Computed values

## SrCaMgP2 in Cmc21, (010) surface, 8.2 Å film
TASK results
ionization potential: 2.59 eV

## monoclinic F4K2O2Ru in C2/m, monoclinic, neutral H interstitial (H(i)), 36-atom host supercell
AK13 results
total spin magnetic moment of the cell: 0.999 μB
largest local magnetic moment (spin contribution): 0.642 μB

## CsCd2BO3Cl2 in R32
PBEsol results
ΔHf: -1.71 eV/atom

## cubic AlCoMn2 in F-43m, cubic, Hg replacing Al (Hg(Al)), 1 of 8 replaced
r2SCAN results
remark: doubtful: the run may have ended in a false, metastable or unconverged electronic or spin state
total spin magnetic moment of the cell: 63 μB
largest local magnetic moment (spin contribution): 3.661 μB

## orthorhombic ordered MgS0.25Te0.75 in Pmm2, orthorhombic, neutral vacancy on the Mg sublattice (V(Mg)) (next to 4 Te), 32-atom host supercell
vdW-DF results
remark: doubtful: the moment doesn't fit the electron count, so bands are partly filled on this k-mesh
total spin magnetic moment of the cell: 1.807 μB
largest local magnetic moment (spin contribution): 0.343 μB

## orthorhombic AgCa2In in Pmma, orthorhombic
SevenNet-0 (machine-learned potential) results
remark: without LO-TO splitting
highest Γ-point phonon frequency: 149 cm^-1

## CsCl-type CoTi, Li replacing Ti (Li(Ti)), 1 of 16 replaced
r2SCAN results
electronic density of states near the Fermi level (within about 0.4 eV): 0.533 states/eV per atom
DOS spin polarization near EF: 64.41 %
total spin magnetic moment of the cell: 12.23 μB
largest local magnetic moment (spin contribution): 1.377 μB

## Ag2GaBO4 in I-4
PBEsol results
lowest zone-center optical phonon frequency (negative if imaginary): 54.74 cm^-1

## monoclinic ordered BaSn0.5Si0.25Ge2.25 in Cm, monoclinic
r2SCAN results
calculated electronic band gap: 0.00 eV

## tetragonal Ag2InY5 in I4/mcm, tetragonal, neutral O interstitial (O(i)), 32-atom supercell, elemental reference states
r2SCAN results
defect formation energy: -6.63 eV

## MnAu7 in C2/m
PBEsol results
electronic density of states near the Fermi level (within about 0.4 eV): 0.338 states/eV per atom
DOS spin polarization near EF: -9.22 %
largest local magnetic moment (spin contribution): 4.102 μB

## Y2FeAl6 in Fm-3m
MACE-MPA-0 (machine-learned potential) results
polycrystalline Poisson's ratio ν (Hill average): 0.221
polycrystalline P-wave velocity: 6.288 km s⁻¹
polycrystalline transverse sound velocity: 3.764 km s⁻¹
elastic-constant Debye temperature TD: 471.5 K

## monoclinic Pt6Rh2Ru in C2/m, monoclinic, neutral Ru antisite on the Rh site (Ru(Rh)), 36-atom supercell, elemental reference states
r2SCAN+D3(BJ)-ATM+SOC results
remark: doubtful: it includes the strain energy of another functional's geometry
defect formation energy: 0.09 eV

## orthorhombic Cu3Ga8Pd2(010) surface in Cmmm, orthorhombic, 18.4-Å-thick slab
optPBE-vdW results
remark: doubtful: it includes the strain energy of another functional's geometry
surface energy σ: 1.04 J/m2

## Sr12AgPt3 in R-3
MACE-MPA-0 (machine-learned potential) results
polycrystalline transverse sound velocity: 1.559 km s⁻¹
elastic-constant Debye temperature TD: 146.2 K

## orthorhombic AlSc2Si2 in Immm, orthorhombic, neutral vacancy on the Si sublattice (V(Si)), 40-atom host supercell
PBEsol results
electronic density of states near the Fermi level (within about 0.4 eV): 0.484 states/eV per atom